Simulation summary

| formula | case | functional | remark | sliding barrier (out of AbBcA BcAaB stacking) [meV per unit cell] | sliding barrier per area (out of AbBcA BcAaB stacking) [meV/Å²] | sliding barrier (out of AbBcA CaBbC stacking) [meV per unit cell] |
|---|---|---|---|---|---|---|
| bilayer of α-In2Se3 (fourfold side up) on α-In2Se3 (fourfold side down) sliding from AbBcA BcAaB to AbBcA CaBbC stacking | stacking sequence read from the bottom up, capital letters denote anions | LDA | not checked against measurements; a change to the β form may be easier than sliding | 38.19 | 2.782 | 15.53 |